Computed values

Task: estimate the r²SCAN, for the best-conducting or the mean polarisation result for NH4Ga3F9 (P63mc, hexagonal).
Answer: interband onset energy (interband ε₂ = 1, best-conducting or average polarisation) 8.71 eV and lowest plasmon energy (best-conducting or mean polarization) 2.17 eV

Q: What does r²SCAN, for the best-conducting or the mean polarisation give for LaCaC4 (I41/amd, tetragonal)?
A: The interband onset energy (interband ε₂ = 1, best-conducting or average polarisation) is 0.51 eV and the lowest plasmon energy (best-conducting or mean polarization) is 1.99 eV.

Task: estimate the r²SCAN, for the best-conducting or the mean polarisation result for AlCaSi4 (R-3m, rhombohedral).
Answer: interband onset energy (interband ε₂ = 1, best-conducting or average polarisation) 1.37 eV

Task: estimate the r²SCAN+rVV10, for the best-conducting or the mean polarisation result for ZrSc2KO2N2 (R-3m, rhombohedral).
Answer: interband onset energy (interband ε₂ = 1, best-conducting or average polarisation) 1.60 eV and lowest plasmon energy (best-conducting or mean polarization) 1.54 eV

Q: What does r²SCAN, for the best-conducting or the mean polarisation give for Ge4Mo3N9 (P-6m2, hexagonal)?
A: The interband onset energy (interband ε₂ = 1, best-conducting or average polarisation) is 1.03 eV and the lowest plasmon energy (best-conducting or mean polarization) is 0.75 eV.

Q: What does r²SCAN, for the best-conducting or the mean polarisation give for Ga6ON5 (P3m1, trigonal)?
A: The interband onset energy (interband ε₂ = 1, best-conducting or average polarisation) is 0.75 eV and the lowest plasmon energy (best-conducting or mean polarization) is 1.06 eV.

Q: What does r²SCAN+rVV10, for the best-conducting or the mean polarisation give for Sr3LaGe4O12 (Im-3m)?
A: The interband onset energy (interband ε₂ = 1, best-conducting or average polarisation) is 5.26 eV and the lowest plasmon energy (best-conducting or mean polarization) is 1.69 eV.

Q: What does r²SCAN+rVV10, for the best-conducting or the mean polarisation give for Nb3Hg4Sr2O10 (Cmmm, orthorhombic)?
A: The interband onset energy (interband ε₂ = 1, best-conducting or average polarisation) is 0.46 eV.

Q: What does r²SCAN, for the best-conducting or the mean polarisation give for YCa3O4 (Cmmm, orthorhombic)?
A: The interband onset energy (interband ε₂ = 1, best-conducting or average polarisation) is 5.63 eV and the lowest plasmon energy (best-conducting or mean polarization) is 2.29 eV.

Q: What does r²SCAN, for the best-conducting or the mean polarisation give for Ba17O16 (I4/m, tetragonal)?
A: The interband onset energy (interband ε₂ = 1, best-conducting or average polarisation) is 4.76 eV and the lowest plasmon energy (best-conducting or mean polarization) is 1.21 eV.

Task: estimate the r²SCAN, for the best-conducting or the mean polarisation result for W4N8H7 (R3m, rhombohedral).
Answer: interband onset energy (interband ε₂ = 1, best-conducting or average polarisation) 0.77 eV

Task: estimate the r²SCAN, for the best-conducting or the mean polarisation result for AlBa3O4 (I4/mcm, tetragonal).
Answer: interband onset energy (interband ε₂ = 1, best-conducting or average polarisation) 1.32 eV and lowest plasmon energy (best-conducting or mean polarization) 0.81 eV

Q: What does r²SCAN+rVV10, for the best-conducting or the mean polarisation give for Ta3N2 (P63/mmc, hexagonal)?
A: The interband onset energy (interband ε₂ = 1, best-conducting or average polarisation) is 0.47 eV.

Q: What does r²SCAN, for the best-conducting or the mean polarisation give for Ga8ON7 (P3m1, trigonal)?
A: The interband onset energy (interband ε₂ = 1, best-conducting or average polarisation) is 0.55 eV and the lowest plasmon energy (best-conducting or mean polarization) is 1.36 eV.

Q: What does r²SCAN, for the best-conducting or the mean polarisation give for NdCa3O4 (Pm-3m, cubic)?
A: The interband onset energy (interband ε₂ = 1, best-conducting or average polarisation) is 1.17 eV and the lowest plasmon energy (best-conducting or mean polarization) is 2.30 eV.

Task: estimate the r²SCAN, for the best-conducting or the mean polarisation result for RbB4N4 (P-6m2).
Answer: interband onset energy (interband ε₂ = 1, best-conducting or average polarisation) 5.29 eV and lowest plasmon energy (best-conducting or mean polarization) 1.73 eV

Q: What does r²SCAN, for the best-conducting or the mean polarisation give for Nb3LaO8 (Amm2, orthorhombic)?
A: The interband onset energy (interband ε₂ = 1, best-conducting or average polarisation) is 0.31 eV and the lowest plasmon energy (best-conducting or mean polarization) is 2.20 eV.

Task: estimate the PBEsol, for the best-conducting or the mean polarisation result for ZrN (P63/mmc) (wavelength: 633, thickness: 10).
Answer: interband onset energy (interband ε₂ = 1, best-conducting or average polarisation) 1.82 eV

Q: What does r²SCAN, for the best-conducting or the mean polarisation give for Pd2LaBaO4 (P4/mmm, tetragonal)?
A: The interband onset energy (interband ε₂ = 1, best-conducting or average polarisation) is 1.46 eV and the lowest plasmon energy (best-conducting or mean polarization) is 1.53 eV.

Task: estimate the r²SCAN, for the best-conducting or the mean polarisation result for monoclinic tantalum trisulfide (P21/m, monoclinic).
Answer: interband onset energy (interband ε₂ = 1, best-conducting or average polarisation) 0.96 eV and lowest plasmon energy (best-conducting or mean polarization) 0.95 eV

Q: What does r²SCAN, for the best-conducting or the mean polarisation give for 2H-niobium diselenide (P63/mmc, hexagonal)?
A: The interband onset energy (interband ε₂ = 1, best-conducting or average polarisation) is 0.96 eV.

Q: What does r²SCAN+rVV10, for the best-conducting or the mean polarisation give for AuAgK2 (Pmma, orthorhombic)?
A: The interband onset energy (interband ε₂ = 1, best-conducting or average polarisation) is 0.31 eV.

Q: What does r²SCAN, for the best-conducting or the mean polarisation give for InCa3O4 (Pm-3m, cubic)?
A: The interband onset energy (interband ε₂ = 1, best-conducting or average polarisation) is 2.80 eV and the lowest plasmon energy (best-conducting or mean polarization) is 1.55 eV.

Task: estimate the r²SCAN, for the best-conducting or the mean polarisation result for ZrHfCaN3 (P3m1, trigonal).
Answer: interband onset energy (interband ε₂ = 1, best-conducting or average polarisation) 0.69 eV and lowest plasmon energy (best-conducting or mean polarization) 1.92 eV